Calculations on a defect pair of B substituting for Al and a N self-interstitial in AlN (charge +2, spin 1/2, about Cs symmetry, nucleus: N with 2 N at 1.40 to 1.41 Å and 1 B at 1.45 Å, part of the defect and with the most spin) with HSE06 yield an a_iso(¹⁴N) of 39.7 MHz, a dipolar hyperfine coupling T of ¹⁴N (A∥ = A_iso + 2T) of 35.0 MHz, an e²Qq/h (¹⁴N) of 4.06 MHz, a η_EFG of 0.08, a site spin magnetisation (Voronoi-cell integration) of 0.558 electrons and a l = 0 projected spin population in the atom's PAW sphere of 0.022 electrons.
With DD-PBE0 on HSE06 geometries, we obtain for C on N's site next to a vacancy of B in BN in F-43m (charge -1, spin 1/2, about Cs symmetry, nucleus: N with 3 B at 1.50 to 1.52 Å, with the most spin, mean of 2 alike) an a_iso(¹⁴N) of 45.0 MHz, a dipolar hyperfine coupling T of ¹⁴N (A∥ = A_iso + 2T) of 23.5 MHz, an e²Qq/h (¹⁴N) of 0.96 MHz and a site spin magnetisation (Voronoi-cell integration) of 0.435 electrons.